Computed values

formula; space group; system; theory; remark; result
zinc-blende Si₀.₅Ge₀.₅; F-43m; H in an interstitial position next to P replacing Si, chemically ordered alloy, defect charge 0, point group C_3v; RPBE at r2SCAN's lattice; may depend on the cell's size and k-points; bond length P-H (at the defect) 1.518 Å
adsorbate-free Rh(111); -; "P atom (in HP; bonded to H, and to 3 Rh of the surface) of reacted PH3 (split into HP (on Rh) and 2 × H (on Rh)), adsorption density 1.01 nm⁻²"; r2SCAN+rVV10; other products may be lower; "bond length P-H 1.42 Å; bond length P-Rh (to the surface) 2.20 Å; height above the adsorbate-free surface's top heavy atom 1.6 Å"